Computed values

Calculations on ordered Mn3Ge0.5Si0.5 [P4/mmm, tetragonal] with PET-OMat-S (machine-learned potential) (remark: not the ground state) yield a formation energy of -0.23 eV per atom.
With MACE-MPA-0 (machine-learned potential), we obtain for La2HfN2O2 [P-6m2] a formation energy of -2.34 eV per atom.
Calculations on Zn2InMn3O8 [R-3m, rhombohedral] with PBE+U yield a formation energy of -1.90 eV per atom.
Calculations on α-Si3N4 [P31c] with RPBE (remark: doubtful: it includes the strain energy of another functional's geometry) yield a formation energy of -0.99 eV per atom. Experimentally, Si3N4 (P31c) has a formation enthalpy of -828.9 kJ/mol (α).